Computed values

At the r2SCAN level, an ordered substitutional alloy with Te occupying 1/16 of the Ru sites in Ru in P6₃/mmc (neutral Ru15Te cell of symmetry P-6m2, in tension along [0001], other stresses relaxed) (remark: run without spin, though a magnetic state lies lower at the highest stress) shows an elastic strain energy per atom under a tensile strain of 1% of 2.0 meV/atom, an elastic strain energy per atom under a tensile strain of 2.5% of 12.3 meV/atom, an elastic strain energy per atom under a tensile strain of 5% of 46.5 meV/atom, an elastic strain energy per atom under a tensile strain of 7.5% of 98.1 meV/atom, an elastic strain energy per atom under a tensile strain of 8.8% of 128.7 meV/atom and an elastic strain energy per atom under a tensile strain of 10% of 161.7 meV/atom.

At the r2SCAN level, cubic Rh in Fm-3m (in compression along [110], other stresses relaxed) (remark: past the first instability in r2SCAN) shows a stored elastic energy at 19% strain in compression of 1148.8 meV/atom, a stored elastic energy at 20% strain in compression of 1275.5 meV/atom and a stored elastic energy at 22% strain in compression of 1572.8 meV/atom.

According to r2SCAN, tetragonal NbAl₃ in I4/mmm (D022 structure, in biaxial tension in (110), equal strains in the plane, free along its normal) has an energy relative to the unstrained crystal at 12% in-plane biaxial strain of 358.5 meV/atom.

At the r2SCAN level, cubic NiSi₂ in Fm-3m (fluorite-type structure, in tension along [100], other stresses relaxed) (remark: past the first instability in r2SCAN) shows an elastic strain energy per atom under a tensile strain of 70% of 1063.6 meV/atom.